{"compound": "zinc-blende SiGe", "space_group": "F-43m", "system": "P on Ge's site next to interstitial O, an ordered alloy, charge -1, C2v symmetry, local vibrational mode: the 6th highest of 8, in a phonon gap", "method": "r²SCAN", "remark": "its lab check passed, but had no case like this", "ν_harm(¹⁸O) − ν_harm(¹⁶O) for isotopic substitution of the defect O [cm^-1]": -3.3}
{"compound": "clean nickel (111) surface", "system": "ordered monolayer of the carboxylic acid C13H10O2 (R-COOH → RCOO* + ½ H2, R = biphenyl-4-yl), packing density 3.21 molecules/nm², 1 per supercell", "method": "BEEF-vdW on rev-vdW-DF2 geometries", "remark": "not checked against measurements", "monolayer formation energy per molecule from the uncoated substrate and the vapor (negative values favorable) [eV]": -1.07, "work function of the unfunctionalized surface [eV]": 5.27}
{"compound": "clean GaAs(110) surface", "system": "surface As atom (bonded to 3 Ga, and to W of the adsorbate; 0.3 Å below the adsorbate-free surface's top heavy atom) beside the adsorbed product of the step WF6 → WF5* + F*, coverage 0.74 × 10¹⁴ cm⁻²", "method": "HSE06 ΔSCF on r2SCAN+rVV10 geometries", "remark": "its lab check passed, but had no case like this; the product may have lower forms; less sure, as electrons probably drifted into a level that the hole pulls down", "As 3d5/2 binding energy shift relative to the substrate peak [eV]": 0.33}
{"compound": "reactant complex (RC) for the ligand-exchange reaction TiHBr3 + AlH3 → TiH2Br2 + AlH2Br in the gas phase", "system": "singlet spin state", "method": "PBE0-D3(BJ)//ωB97X-D3(BJ)", "remark": "not checked against measurements", "298 K enthalpy referenced to the isolated reactants [kJ mol⁻¹]": -142.9}
{"compound": "[Ge(C6H5O)(OH)4]⁻(aq)", "system": "trigonal bipyramidal, singlet, ligand bound by 1 phenolic O; ligand, in any protonation state: phenolate", "method": "B3LYP-D4/C-PCM with no outer waters", "Ge–phenolic O bond length [Å]": 1.945, "shortest Ge–O(hydroxide) distance [Å]": 1.817, "Ge–OH bond length (max) [Å]": 1.872}
{"compound": "(101) face of alpha-cristobalite SiO2 carrying 4.9 hydroxyls per square nanometre as single silanols", "system": "C atom (in C4H12NO3Si; bonded to 3 H and O) of the adsorbed product of the step O-SiMe2(NMe2)* + O3 → O-SiMe(NMe2)(OOOMe)* (earlier: SiMe2(NMe2)2 binds at O-H and loses NMe2 as HNMe2), coverage 0.61 × 10¹⁴ cm⁻²", "method": "PBEsol ΔSCF on r2SCAN+rVV10 geometries", "remark": "its lab check passed, but had no case like this; the product may have lower forms", "C 1s core ionization energy (relative to the vacuum level of the surface with no adsorbate, calibrated using one experimental peak) [eV]": 291.49}
{"compound": "gallium nitride", "system": "H(i)–P(N) center, net spin moment: 1 μB for charge 0, 0 μB for charge -1, metastable defect configuration for charge -1", "method": "HISS", "remark": "one charge is never the lowest (negative U); such barriers missed their lab check, and real ones can be far lower", "classical thermal barrier for electron capture from the 1D configuration-coordinate model, starting charge state 0 [eV]": 0.01, "activation barrier for capture of an electron at charge 0, Marcus model [eV]": 0.00, "hole capture barrier Eb (classical, CCD, initial charge state q = -1) [eV]": 1.84, "nonradiative hole capture barrier in the Marcus approximation, charge state -1 before capture [eV]": 0.37}
{"compound": "2H-MoSe2 (space group P63/mmc) with P replacing 1% of the Se atoms (3.2×10²⁰ cm⁻³)", "system": "neutral dopants periodically arranged in the layered bulk, cell fixed to the undoped r2SCAN+rVV10 one, spin-orbit interaction omitted", "method": "LAK on r2SCAN+rVV10 geometries", "remark": "the same calculation in HSE06 missed its lab check", "m_opt (pristine host, rigid-band model, equal hole density) [mₑ]": 0.944, "unscreened free-carrier plasma energy from rigid emptying of the undoped host's valence bands to the same hole concentration [eV]": 0.687}
{"compound": "wurtzite Zn0.67Mg0.33O with Sr on 4.17% of the cation sites", "system": "stress-free, one quasi-random Zn30Mg16Sr2O48 cell, uniform polarization reversal through the layered hexagonal structure", "method": "HSE06 on r2SCAN+rVV10 geometries", "calculated band gap Eg (at the transition state) [eV]": 3.3}
{"compound": "the aqueous cleavage of the Si-Ge bond of SiH2(GeH3)-GeH3 (a cluster model of SiGe) by HF", "system": "no further explicit waters, etchant at 1 mol/L, direct path with no adduct", "method": "ωB97M-V/SMD//B3LYP-D4", "remark": "this method missed its lab check; the change with temperature is unreliable; ωB97M-V's barriers for Ge and SiGe are far above those from measured etch rates", "Δ‡G at 80 °C (greatest increase from the reactants or any preceding local minimum) [kJ mol⁻¹]": 193.5, "decadic logarithm of the Eyring–Polanyi rate per bond in s⁻¹ at 80 °C with etchant at 1 mol dm⁻³": -15.8}
{"compound": "clean TiN(100) surface", "system": "C atom (bonded to 3 H and C; one of 2 alike) of intact adsorbed iPrOH, coverage 0.86 × 10¹⁴ cm⁻²", "method": "r2SCAN ΔSCF on r2SCAN+rVV10 geometries", "remark": "not checked against measurements", "initial-state part of the C 1s shift (relative to C bonded to 3 H and C in gaseous iPrOH, a mean over 2 such atoms, after adding the adsorbate-free surface's work function) [eV]": 0.45}
{"compound": "a-In–Ga–Zn–O with cation ratio In:Ga:Zn = 1:4:1", "system": "O atom (bonded to 1 In and 2 Ga; to 3 Ga without the defect; 2.30 Å from the defect) at an O vacancy (charge +2; the missing O was bonded to 3 In and 1 Ga; nearest metals In at 2.4 Å, In at 2.5 Å, In at 2.5 Å, Ga at 2.5 Å and Ga at 3.2 Å)", "method": "r²SCAN", "remark": "not checked against measurements; a learned potential made the glass; includes a lasting rearrangement of the glass; without the cell's charged background, about 0.2 eV higher per unit of positive charge; with the core hole its sign may differ", "initial-state contribution to the O 1s binding energy shift from the average over O atoms in the defect-free film [eV]": -0.21, "O 1s BE shift (initial state only, same atom, defective minus pristine) [eV]": -0.26}
{"compound": "gaseous SnMeF2", "system": "name: difluoro(methyl)tin", "method": "G0W0@ωB97X-D3(BJ)//ωB97X-D3(BJ)", "remark": "not checked against measurements", "ionisation energy of occupied level 7, counted from the highest, degenerate levels grouped [eV]": 14.8, "ionisation energy of occupied level 8, counted from the highest, degenerate levels grouped [eV]": 15.4, "ionisation energy of occupied level 9, counted from the highest, degenerate levels grouped [eV]": 15.5, "ionisation energy of occupied level 10, counted from the highest, degenerate levels grouped [eV]": 16.8, "ionisation energy of occupied level 11, counted from the highest, degenerate levels grouped [eV]": 17.2, "ionisation energy of occupied level 12, counted from the highest, degenerate levels grouped [eV]": 23.4}
{"compound": "H2 adsorbed on the Ir(100) surface", "method": "rev-vdW-DF2", "remark": "some starts fell apart, so it may be short-lived", "intramolecular H–H bond length of the adsorbed species [Å]": 0.76}
{"compound": "6-fold site of α-AlF3(01-12)", "system": "reaction Al* + 3 F* + Hacac(g) → Al vacancy + AlF2(acac)(g) + HF(g) at a top Al atom (originally bonded to 6 F), simulation cell with a 1.92 nm² cross-section parallel to the surface", "method": "HSE06-D3(BJ)//r2SCAN+rVV10", "remark": "r2SCAN+rVV10 missed its lab check on which materials etch", "overall reaction energy per removed atom [eV]": 4.11}
{"compound": "o-Hf0.5Zr0.5O2(100) on a-SiO2", "system": "O atom (bonded to 1 Si at 1.64 Å, 1 Hf at 2.16 Å and 1 Zr at 2.20 Å; 3.1 Å from the defect's centre; 0.1 Å into the orthorhombic Hf0.5Zr0.5O2 from the interface) at an O vacancy with added 2 H (charge +2; at the interface) in a stack", "method": "PBEsol ΔSCF on HSE06 geometries", "remark": "atoms' shifts narrowly missed their lab check; one small model of the interface; the alloy is an ordered stand-in", "O 1s BE shift with respect to the mean line of pristine o-Hf0.5Zr0.5O2 [eV]": 1.11, "initial-state contribution to the O 1s core-level shift, referenced to the mean line in defect-free orthorhombic Hf0.5Zr0.5O2 [eV]": 0.50, "final-state contribution to the O 1s core-level shift relative to the average line inside defect-free orthorhombic Hf0.5Zr0.5O2 [eV]": 0.61}
{"compound": "a-In–Ga–Zn–O with cation ratio In:Ga:Zn = 3:2:1", "system": "Ga atom (neighbours O at 1.84, 1.87, 1.87 and 1.89 Å; nearest metal Ga at 3.15 Å; 1.72 Å from the defect) at an O vacancy (charge +2; the missing O was bonded to 1 In and 2 Ga; nearest metals Ga at 1.7 Å, In at 2.4 Å, Ga at 2.9 Å, Ga at 3.0 Å and In at 3.4 Å)", "method": "r²SCAN", "remark": "not checked against measurements; a learned potential made the glass; includes a lasting rearrangement of the glass; without the cell's charged background, about 0.2 eV higher per unit of positive charge; with the core hole its sign may differ", "initial-state contribution to the Ga 1s binding energy shift from the average over Ga atoms in the defect-free film [eV]": 0.26, "Ga 1s BE shift (initial state only, same atom, defective minus pristine) [eV]": 0.31}
{"compound": "Zn diffusion along the coincidence interface of Cu(111) with C-terminated 3C-SiC(-1-1-1)", "system": "matched at 13:9 surface cells, rotated by 13.9°, SiC strained by -1.4% and -1.4%", "method": "RPBE", "remark": "the same calculation in r2SCAN missed its lab check; an idealized interface", "Q ∥ [-101] (incl. any defect formation) [eV]": 0.80, "Q ∥ [1-21] (incl. any defect formation) [eV]": 0.80, "change in diffusion activation energy from bulk to boundary (direction of lowest activation energy) [eV]": -0.84, "Qgb,min − Q_bulk + E_seg [eV]": -0.91}
{"compound": "hydrogen interstitial defect in amorphous In-Sn-Zn oxide of metal composition In:Sn:Zn = 4:1:1", "system": "q = +1, O–H group with O–In = 2.18, 2.21, 2.28 Å and H···O = 1.38 Å to the next O", "method": "r²SCAN", "remark": "a learned potential made the glass; this method's wavenumbers just missed their lab check", "harmonic O-H stretching frequency [cm^-1]": 2360, "d(O–H) [Å]": 1.035, "QTAIM charge of H [e]": 0.62}
{"compound": "amorphous GaZnO_x (Ga/Zn = 1/5)", "system": "O atom (neighbours Ga at 1.90 Å (which has 4 O), Zn at 1.96 Å (4 O), Zn at 1.98 Å (4 O), Zn at 2.36 Å (5 O)), defect-free, melt-quenched sample 4, broadened by 1 eV, energy scale aligned to the experimental peak of ZnO", "method": "r2SCAN with half a core hole", "remark": "not checked against measurements; a learned potential made the glass", "O K-edge XAS peak cross-section (1st of 2 peaks) [Mb]": 1.30, "absolute height of the 2nd of 2 peaks in the oxygen K-edge absorption spectrum [Mb]": 0.54}
{"compound": "bare GaP(110)", "system": "etch step *GaCl + HCl(g) → *GaCl-Cl + H (on 1 P), where Cl is shared with Ga (HCl splitting its H-Cl bond; once the site has reacted with 1 HCl), 1.25 nm² cell", "method": "r2SCAN+rVV10", "remark": "the saddle covers only a later part of the step", "Bader charge of the reacting Ga atom in the activated complex [e]": 1.25, "Bader charge of the reacting P atom in the activated complex [e]": -0.08, "Bader charge of the reacting Cl atom in the activated complex [e]": -0.65, "Bader charge of the reacting H atom in the activated complex [e]": -0.47}
{"compound": "C54 TiSi2(001)/N-terminated TiN(111) coincidence interface containing interstitial O", "system": "interfacial area of 1.38 nm² per solute, 7:19 surface-cell matching, rotated 4.2°, strains of -3.1% and -3.6% applied to TiN, a the shortest and c the longest lattice axis", "method": "RPBE", "remark": "the same calculation in r2SCAN missed its lab check; an idealized interface, with no sites tried inside the TiN; may depend strongly on the coverage; the fracture surfaces are metastable; the host has moments that may be an artifact; the conductor would break within itself first", "effect of solute on work of separation, per solute atom, Rice-Wang (positive = cohesion-enhancing, negative = embrittling), TiSi2-side fracture surface carrying the solute [eV]": -1.83}
{"compound": "amorphous GaZnO_x (Ga/Zn = 5/1)", "system": "O atom (bonded to 3 Ga; 3.44 Å from the defect) at an O vacancy (charge +2; the missing O was bonded to 3 Ga and 1 Zn; nearest metals Ga at 1.9 Å, Ga at 2.3 Å, Zn at 2.5 Å, Ga at 2.8 Å and Ga at 3.0 Å)", "method": "r²SCAN", "remark": "such values missed their lab check; a learned potential made the glass; includes a lasting rearrangement of the glass", "NQCC C_Q for ¹⁷O [MHz]": 6.39, "quadrupole asymmetry parameter η": 0.51}
{"compound": "F-43m CdTe containing 2.3×10²⁰ cm⁻³ of P_Te defects (1.56% of Te sites)", "system": "ordered neutral dopants, r2SCAN+rVV10 lattice parameters of the pristine host, spin-orbit coupling neglected", "method": "r²SCAN", "remark": "the same calculation in HSE06 missed its lab check", "band-filling shift of the absorption edge for as many holes in the rigid bands of the dopant-free host [eV]": 0.161, "m_opt (pristine host, rigid-band model, equal hole density) [mₑ]": 0.599, "unscreened free-carrier plasma energy from rigid emptying of the undoped host's valence bands to the same hole concentration [eV]": 0.721}
{"compound": "amorphous InZnO_x (In/Zn = 1/2)", "system": "O atom (bonded to 1 In and 3 Zn at 1.91 to 2.40 Å), quenched structure 3, no defects", "method": "LAK on r2SCAN geometries", "remark": "such values missed their lab check; a learned potential made the glass", "NQCC C_Q for ¹⁷O [MHz]": 2.94}
{"compound": "zinc blende AlN with Li on 2.08% of the cation sites and Si on 4.17% of the cation sites", "system": "stress-free, one quasi-random Al45Si2LiN48 cell", "method": "HSE06 on r2SCAN+rVV10 geometries", "remark": "not checked against measurements", "energy difference from the wurtzite phase, E − E_wurtzite [meV per formula unit]": 60.3}
{"compound": "antiferrodistortive strontium titanate", "system": "Pt(Ti), in the q = 0 charge state", "method": "r²SCAN", "remark": "such values missed their lab check", "initial-state O 1s core-level shift (CLS) in binding energy vs. pristine bulk, mean over 6 atoms 2.0 Å from the defect centre [eV]": 0.56}
{"compound": "the transition state of the gas-phase addition Mo((CH3)3CN)2Cl2 + SiH4 → Mo((CH3)3CNH)((CH3)3CN)(SiH3)Cl2", "system": "singlet path", "method": "ωB97X-D3(BJ)", "absolute value of the imaginary frequency [cm^-1]": 1219, "bond length d_Mo–H of the additional bond between the two reacting species [Å]": 1.79, "Mo-H Mayer bond order (extra bond between the reactants)": 0.31, "bond length d_Cl–Si of the additional bond between the two reacting species [Å]": 2.86, "Cl-Si Mayer bond order (extra bond between the reactants)": 0.13, "Hirshfeld fragment charge (first reactant) [e]": 0.00}
{"compound": "monoclinic hafnium oxide", "space_group": "#14", "system": "F(i), in the q = -1 charge state", "method": "r²SCAN", "nearest-neighbor F–Hf distance [Å]": 2.13, "F–Hf stretching force constant for the nearest Hf atom [eV/Å²]": 4.8, "nearest-neighbor F–O distance [Å]": 2.24, "F–O stretching force constant for the nearest O atom [eV/Å²]": 7.9, "F–Hf distance to the 2nd nearest Hf atom [Å]": 2.27, "F–Hf stretching force constant for the 2nd nearest Hf atom [eV/Å²]": 0.8}
{"compound": "amorphous InGaZnO4 (cooled at 270 K/ps)", "system": "In atom (neighbours O at 2.12, 2.17, 2.38, 2.42 and 2.47 Å; nearest metal Ga at 3.01 Å; 2.26 Å from the defect) with the most spin in its sphere at an O vacancy holding one H (charge 0; as H on metal; the missing O was bonded to 2 In, 1 Ga and 1 Zn; nearest metals In at 2.1 Å, Zn at 2.2 Å, In at 2.3 Å, Ga at 3.2 Å and Ga at 3.4 Å)", "method": "r²SCAN", "remark": "not checked against measurements; a learned potential made the glass; it may ionize in a larger cell; this method's Ga and In couplings were 30 to 70% too small in two measured radicals; the isotropic part lacks core polarization; this form is never the stable one in HSE06", "¹¹⁵In hyperfine tensor average (Axx + Ayy + Azz)/3 [MHz]": 6828, "principal value of A(¹¹⁵In) with the smallest magnitude [MHz]": 6763, "¹¹⁵In hyperfine coupling tensor principal component (intermediate in magnitude) [MHz]": 6766, "A_max(¹¹⁵In) (hyperfine principal value of largest magnitude) [MHz]": 6955}
{"compound": "CuAu-I ordered InGaAs2", "space_group": "P-4m2", "system": "Te on As's site next to a vacancy of Ga, In and Ga in alternate (001) planes (the real alloy is mostly random), charge -2, atom: Te with 1 Ga at 2.65 Å and 2 In at 2.80 Å, part of the defect", "method": "r2SCAN ΔSCF", "remark": "such values missed their lab check, which had only other elements; one k-point can split like atoms by about 0.3 eV", "Te 3d core-level shift with respect to Te_As in the +1 charge state [eV]": -1.06, "initial-state contribution to the Te 3d core-level shift relative to substitutional Te on the As site in charge state +1 [eV]": -1.08, "final-state contribution to the Te 3d core-level shift relative to Te on the As site in charge state +1 [eV]": 0.02}
{"compound": "(2×2) reconstruction of clean InAs(111)B", "system": "reaction PH3(g) → PH2* + H* (dissociative adsorption) at two atoms of one trimer (bare As and bare As), cell cross-section 1.92 nm² parallel to the surface", "method": "HSE06-D3(BJ)//r2SCAN+rVV10", "remark": "r2SCAN+rVV10 missed its lab check on barriers", "activation energy from the adsorbed state [eV]": 2.35, "transition state energy with respect to the isolated reactants [eV]": 1.89, "overall barrier height, largest energy difference between any state and a later, higher one [eV]": 2.35}